Calculated properties

diffusion of the Si self-interstitial along the coincidence interface of Si-terminated NiSi2(111) with N-terminated TiN(111) (surface cell ratio 7:12, misorientation 10.9°, ε1 = -2.8% and ε2 = -2.8% in TiN) was studied in DFT (PBEsol) (remark: the same calculation in r2SCAN missed its lab check; an idealized interface; the defect's lowest form includes an antisite, and might come apart), where its minimum migration barrier over directions, relative to the bulk value equals 0.37 eV and its migration barrier in the easiest direction minus the bulk's, plus the segregation energy equals -3.68 eV.
diffusion of the interstitial C along the Σ5 (310)[001] symmetric tilt grain boundary in fluorite CoSi2 was studied in r2SCAN meta-GGA (remark: not checked against measurements; the defect's lowest form includes an antisite, and might come apart; some host atoms leave their sites in the lowest form), where its minimum migration barrier over directions, relative to the bulk value equals 0.14 eV and its migration barrier in the easiest direction minus the bulk's, plus the segregation energy equals -1.19 eV.
diffusion of the interstitial H along the Σ13 (510)[001] symmetric tilt grain boundary in diamond-cubic Si (charge state 0) was studied in r2SCAN meta-GGA (remark: not checked against measurements; a filled level lies in the conduction band, so the defect's own charge may not be the cell's), where its minimum migration barrier over directions, relative to the bulk value equals 0.26 eV and its migration barrier in the easiest direction minus the bulk's, plus the segregation energy equals -0.48 eV.
diffusion of the pair of substitutional Al and a vacancy on Ta sites along the (11-21) twin boundary in WC-type TaN was studied in RPBE (remark: not checked against measurements; not relaxed in its magnetic state), where its minimum migration barrier over directions, relative to the bulk value equals -0.32 eV and its migration barrier in the easiest direction minus the bulk's, plus the segregation energy equals -2.28 eV.